Computed values

the bands' velocities (r²SCAN, with PBEsol's spin-orbit correction) predicts that orthorhombic CuSbTe (space group Pmn2₁) has a plasma energy in r2SCAN, with any correction for spin-orbit coupling of 3.94 eV. the bands' velocities (r²SCAN, with PBEsol's spin-orbit correction) predicts that BaAuSn (space group Imm2) has a plasma energy in r2SCAN, with any correction for spin-orbit coupling of 2.10 eV. the bands' velocities (r²SCAN, with PBEsol's spin-orbit correction) predicts that tetragonal Th₃BiTe₂ (space group P4/mmm) has a plasma energy in r2SCAN, with any correction for spin-orbit coupling of 3.53 eV. the bands' velocities (r²SCAN, with PBEsol's spin-orbit correction) predicts that tetragonal WHf₄N₄ (space group I4/m) has a plasma energy in r2SCAN, with any correction for spin-orbit coupling of 3.45 eV. the bands' velocities (r²SCAN, with PBEsol's spin-orbit correction) gives orthorhombic AlPtLu (space group Pnma) a plasma energy in r2SCAN, with any correction for spin-orbit coupling of 3.51 eV. the bands' velocities (r²SCAN, with PBEsol's spin-orbit correction) gives monoclinic Rh₄GeSb₃ (space group Pm) a plasma energy in r2SCAN, with any correction for spin-orbit coupling of 3.19 eV. the bands' velocities (r²SCAN, with PBEsol's spin-orbit correction) gives orthorhombic IrY₂Ge (space group Amm2) (spin-orbit: if heavy) a plasma energy in r2SCAN, with any correction for spin-orbit coupling of 2.98 eV. the bands' velocities (r²SCAN, with PBEsol's spin-orbit correction) gives monoclinic Zr₂Hf₅N₂ (space group C2/m) a plasma energy in r2SCAN, with any correction for spin-orbit coupling of 2.37 eV. the bands' velocities (r²SCAN, with PBEsol's spin-orbit correction) predicts that cubic Pt₆ZrY (space group Fm3̄m) (spin-orbit: if heavy) has a plasma energy in r2SCAN, with any correction for spin-orbit coupling of 3.65 eV. the bands' velocities (r²SCAN, with PBEsol's spin-orbit correction) predicts that tetragonal TaTiN (space group P4/nmm) (spin-orbit: if heavy) has a plasma energy in r2SCAN, with any correction for spin-orbit coupling of 3.30 eV. the bands' velocities (r²SCAN, with PBEsol's spin-orbit correction) predicts that orthorhombic SnSc₂Sb (space group Cmcm) has a plasma energy in r2SCAN, with any correction for spin-orbit coupling of 2.56 eV. the bands' velocities (r²SCAN, with PBEsol's spin-orbit correction) predicts that rhombohedral Zr₄BaTe₈ (space group R3̄m) has a plasma energy in r2SCAN, with any correction for spin-orbit coupling of 2.61 eV.